Calculated properties

With r²SCAN, we obtain for HfZr2Ge2 in P4/mbm, #127 a colour CIELAB (L*) of 74, a colour CIELAB (a*) of -2, a colour CIELAB (b*) of 4 and a colour CIELAB (C*) of 5.
Calculations on LiCeIBr4 in C2/m, #12 with r2SCAN+rVV10 yield a field gradient Vzz (Li) of 0.023 ×10²¹ V/m², a field gradient's asymmetry (Li) of 0.67, a quadrupole coupling size (Li) of 0.022 MHz, a highest NQR line (Li) of 0.012 MHz, a field gradient Vzz (Ce) of -8.48 ×10²¹ V/m² and a field gradient's asymmetry (Ce) of 0.88.
Calculations on Cu2Ge3O8 in C2/m, #12 with r2SCAN+U yield a net moment of 0.00 μB/atom.
Calculations on Rb3PbF7 in Cm, #8 with r²SCAN yield a distance to the next valence band of 0.30 eV.
Calculations on La2NbO5 in I4/m, #87 with r²SCAN yield an elastic constant (C11) of 240 GPa, an elastic constant (C12) of 87.6 GPa, an elastic constant (C13) of 77.1 GPa, an elastic constant (C33) of 199 GPa, an elastic constant (C44) of 40.6 GPa and an elastic constant (C66) of 62.9 GPa.
Calculations on RbBe2RhF8 in R-3m, #166 with HSE06 yield a theoretical band gap of 4.55 eV.
Calculations on NiPd3Sn2 in Ibam, #72 with r²SCAN yield a states at the Fermi level of 0.21 per eV per atom.
With r2SCAN+rVV10, we obtain for Rb3TaPoSe3 in R3m, #160 a hole mass (in the ab plane) of 3.3 m_e and a hole mass (along c) of 1.6 m_e.
With r2SCAN + SOC, we obtain for K2C2O4 in Pbam, #55 a valence spin splitting of 0.00 meV, a valence spin splitting coefficient α of 0.00 eV Å, a conduction spin splitting of 0.00 meV and a conduction spin splitting coefficient α of 0.00 eV Å.
Calculations on Tl2RhBr6 in Fm-3m, #225 with r2SCAN+rVV10 yield a magnetisation of 0.045 T and a spin polarisation at Fermi level of -97 %.
Calculations on ScNiPt2 in I4/mmm, #139 with r²SCAN yield a resistivity times mean free path along worst axis of 14.8 ×10⁻¹⁶ Ω m² and a spin polarisation of current of 23 %.
With r2SCAN+rVV10, we obtain for ZrF4·3H2O in P-1 a distance to the next valence band of 0.08 eV.